Simulation summary

When the complex formed by a Zn vacancy and O-site N in wurtzite ZnO in P63mc, #186 (charge 0, spin 1/2, about C1 symmetry, nucleus: Zn with 3 O at 1.96 to 2.02 Å and 1 N at 1.99 Å, 1.99 Å from the atom with the most spin) is calculated with HSE (remark: this charge is never the stable one; the isotropic part lacks core polarization), the principal component of A(⁶⁷Zn) with the smallest absolute value is -7.55 MHz, the ⁶⁷Zn principal hyperfine coupling constant (intermediate in magnitude) is -12.4 MHz and the zinc-67 hyperfine interaction along the principal axis of strongest coupling is -14.6 MHz.
When a free pair of neutral sodium and cesium atoms (lowest state found, impact parameter b = 0, vs. E_cm) is calculated with scalar-relativistic MP2 (remark: not checked against measurements), the distance of closest approach at 1 eV is 2.471 Å, the distance of closest approach at 3 eV is 2.113 Å, the distance of closest approach at 10 eV is 1.726 Å, the distance of closest approach at 30 eV is 1.379 Å, the distance of closest approach at 100 eV is 1.023 Å and the distance of closest approach at 300 eV is 0.773 Å.
We ran LAK on r2SCAN geometries on an O atom (bonded to 1 In, 1 Ga and 1 Zn; 2.97 Å from the defect) at an O vacancy holding one H (charge -1; as H on metal; the missing O was bonded to 1 In and 2 Ga; nearest metals Ga at 1.8 Å, In at 2.1 Å, Ga at 2.7 Å, In at 3.2 Å and Zn at 3.3 Å) in amorphous In-Ga-Zn oxide (In:Ga:Zn = 2:1:1) (remark: such values missed their lab check; a learned potential made the glass; it may ionize in a larger cell; metals trap two of the electrons, and in HSE06 such forms are almost never as stable as charge +1; includes a lasting rearrangement of the glass) and found that its ¹⁷O quadrupole coupling constant (C_Q) is 4.97 MHz.
When the reaction Ni(dmap)2* + H* → Ni(dmap)* + Hdmap* on Ni/Si-terminated NiSi(111) (Hdmap: 1-dimethylamino-2-propanol, dmap: 1-dimethylamino-2-propoxide) is calculated with harmonic transition-state theory on rev-vdW-DF2 (remark: this method missed its lab check on barriers; the saddle is only one stage's, and another may be higher; DFT didn't follow the whole path), the log10 of the forward rate constant in s⁻¹ at 200 °C, per site at unit coverages is 2.9, the log10 of the forward rate constant in s⁻¹ at 300 °C, per site at unit coverages is 4.7, the log10 of the forward rate constant in s⁻¹ at 400 °C, per site at unit coverages is 6.0 and the log10 of the reverse rate coefficient in s⁻¹ per surface site at 300 °C, for unit coverages of the reacting species is -11.5.
We ran DD-r2SCAN on Si-site Pd in alpha-quartz SiO2 (total magnetic moment 0 μB for q = -2 and 1 μB for q = -3) (remark: an unsure charge correction; a lower state was found) and found that its generalised configuration coordinate offset ΔQ between the -2 and -3 charge states is 10.01 amu^½ Å and its peak atomic displacement for the -2/-3 charge-state pair is 1.06 Å.
We ran RPBE//r2SCAN+rVV10 on the reaction NH3(g) → NH2* + H* (dissociative adsorption; NH2 goes to the Si atom and H to the C atom) at an atom of a step's edge and the lower terrace's nearest (bare C and bare Si) on otherwise H-terminated 4H-SiC(0001) with bilayer steps (cell cross-section 2.62 nm² parallel to the surface) (remark: not checked against measurements) and found that its adsorption energy of the reactant before it reacts (negative values mean binding) is -0.02 eV and its E_rxn (product vs. separated reactants) is -3.30 eV.
We ran optB88-vdW//rev-vdW-DF2 on the H-transfer step from adsorbed CH2CH(CH)O to the Ir(211) surface, CH2CH(CH)O* → CHCH(CH)O* + H* (remark: not checked against measurements) and found that its ΔE_rxn (species adsorbed separately) is -0.33 eV.
We ran RPBE ΔSCF on r2SCAN+rVV10 geometries on an N atom (in C6H17N3Si; bonded to 2 C and Si, and to W of the surface; N-C 1.47 to 1.48 Å, N-Si 1.85 Å, N-surface W 2.31 Å) of reacted SiH(NMe2)3 (split into C6H18N3Si (on W) and H (on W)) on bare W(110) (coverage 0.88 per nm²) (remark: not checked against measurements; other products may be lower) and found that its E_B(N 1s) + Φ(adsorbate-free surface) − E_B(N 1s, N bonded to 2 C and Si in gas-phase SiH(NMe2)3) is 0.11 eV.
We ran ωB97M-V/SMD//B3LYP-D4 on the second transition state in the aqueous cleavage of the Si-O bond of SiH(OSiH3)2-OSiH3 (a cluster model of hydrogen silsesquioxane) by acid hydrolysis with H3O⁺ (3 further explicit waters, etchant at 1 mol/L, associative path; at this point: Si-O breaks and H transfer) and found that its Wiberg bond index of the Si–O bond to the leaving group is 0.28, its intrinsic atomic orbital (IAO) charge on the Si center is 1.64 e and its intrinsic atomic orbital (IAO) charge of the departing oxygen is -0.85 e.
When a free-standing (110) slab, 1.48 nm thick, of RuAl in Pm-3m, #221 (conduction along [1-10] at 300 K, 7 atomic planes thick) is calculated with RPBE on rescaled r2SCAN geometries (remark: not checked against measurements; functionals differ widely on its moments), the width-normalised Sharvin conductance G_Sh/W is 16.8 G₀/nm, the Sharvin conductance per unit cross section G_Sh/A is 0.869 ×10¹⁵ S/m², the (G_bal/A)/(G_bal/A)_bulk is 0.655 and the σ/σ_bulk (same constant τ) is 0.543.
When the surface reaction NH3* + O* ⟶ NH2* + OH* on the Al/Co-terminated CoAl(110) slab is calculated with r2SCAN+rVV10//rev-vdW-DF2 (remark: the same calculation in rev-vdW-DF2 missed its lab check; a lower minimum lies just before the saddle; the slab's lower magnetic state isn't used), the activation energy E_a (reference: reactants adsorbed separately) is 0.92 eV.
We ran r2SCAN + harmonic transition-state theory on V_O near the interface of an amorphous Al2O3 layer on bixbyite In2O3(001) (0.0 Å into the bixbyite In2O3 from interface 1, total charge +1, reaction: H in the O vacancy → the vacancy + H on a nearby anion) (remark: one path at one site in one model; only H's modes are counted; no tunnelling; not checked against measurements) and found that its forward H/D kinetic isotope effect at 125 °C is 1.6 and its forward H/D kinetic isotope effect at 400 °C is 1.5.